Calculated properties

Interstitial F in Nb (space group Im-3m, #229) (P_F2 = 1 bar, solid solution only, compounds not considered) was studied in PBEsol on rescaled r2SCAN geometries (remark: not checked against measurements; beyond the dilute limit, so only a formal value), where its log10 of the fluorine solubility (atoms per host atom) at 100 °C equals 19.3, its log10 of the fluorine solubility (atoms per host atom) at 400 °C equals 9.1 and its log10 of the fluorine solubility (atoms per host atom) at 800 °C equals 4.4.